DFT results

polar orthorhombic ZrO2 (space group Pca2_1) with 3.12% of the cations replaced by Sc and 1.56% of the anions replaced by H, stress-free, one quasi-random Zr31ScO63H cell, lowest unconstrained path found for polarization reversal in 32 formula units by r²SCAN (remark: not checked against measurements; its saddle is one of uniform reversal) -> energy barrier for polarization reversal 40.0 meV per formula unit
a-InGaZnO (In:Ga:Zn = 3:1:1), O atom (of a hydroxyl; neighbours Zn at 1.91 Å (which has 5 O), In at 2.15 Å (6 O), In at 2.59 Å (6 O); H at 0.999 Å; 1.0 Å from the defect) at interstitial H (charge -1; as a hydroxyl; nearest metals Zn at 2.3 Å, In at 2.4 Å, In at 2.5 Å, In at 3.0 Å and In at 3.2 Å) by HSE06 ΔSCF on r2SCAN geometries (remark: a learned potential made the glass; it may ionize in a larger cell; metals trap two of the electrons, and in HSE06 such forms are almost never as stable as charge +1; without the cell's charged background, about 0.2 eV higher per unit of positive charge) -> XPS chemical shift ΔE_b of the O 1s level relative to its mean in the defect-free film 0.74 eV
ZrO2 with the monoclinic P21/c structure, Al acceptors on 12.5% of the cation sublattice, O-site vacancies (3.12%) providing charge compensation, clamped to the polar phase's (001) plane at 0% biaxial strain, in its own lowest orientation, one quasi-random Zr28Al4O62 cell by r2SCAN+rVV10 -> effective coordination number (ECN) of Al 5.4, average bond distance of Al to its bonded neighbors 1.920 Å, effective coordination number (ECN) of Zr 6.4, average bond distance of Zr to its bonded neighbors 2.128 Å, effective coordination number (ECN) of O 3.2, average bond distance of O to its bonded neighbors 2.095 Å
orthorhombic HfO2 [Pca2_1], Zr_Hf-C_O associate, charge -1, spin 1/2, on the O site with 4 Hf at a mean 2.18 Å, about C1 symmetry, nucleus: O with 3 Hf at 2.14 to 2.22 Å and 1 Zr at 2.27 Å, 2.53 Å from the atom with the most spin by HSE (remark: this charge is never the stable one; the electron may be partly the host's own) -> net p-electron spin within the atom's projector augmented-wave sphere 0.041 electrons
ScAl [Pm-3m], Ta migration by the vacancy mechanism, on Al's site, paired with a vacancy of Al by optB86b-vdW on r2SCAN geometries (remark: not checked against measurements) -> solute–vacancy binding energy (positive = attractive) -0.14 eV
Ge(111), H-capped at every top Ge atom, with Cl in place of 2.4 H per nm², reaction H(surface) + 1/2 Cl2(g) → Cl(surface) + 1/2 H2(g), 1.25 nm² cell by r2SCAN+rVV10 (remark: this method missed its lab check on metals) -> average ΔE of reaction over the coverage range from zero to the present coverage -1.69 eV
Cu [Fm-3m], ordered alloy with molybdenum at a site fraction x = 1/16 on the copper sublattice, neutral Cu15Mo cell of symmetry Im-3m, in tension along [110], other stresses relaxed by r²SCAN (remark: run without spin, though a magnetic state lies lower at the highest stress) -> ε_trans along [001] at ε_axial = +1% -0.9 %, ε_trans along [001] at ε_axial = +2.5% -2.3 %, ε_trans along [001] at ε_axial = +5% -4.8 %, ε_trans along [001] at ε_axial = +6.2% -6.2 %, ε_trans along [001] at ε_axial = +6.9% -7.1 %, ε_trans along [001] at ε_axial = +7.5% -7.9 %
non-crystalline Nb2O5, one Kr atom, at one cell's lowest site, centred 2.6 Å from the nearest atom of the undisturbed glass, closest contact Kr to O 2.81 Å, at rest by r2SCAN+rVV10 (remark: a learned potential made the glass) -> guest harm. vib. freq. (highest, glass fixed) 140 cm⁻¹, ω_harm of the guest (2nd highest mode, fixed host) 100 cm⁻¹, guest harm. vib. freq. (3rd highest, glass fixed) 90 cm⁻¹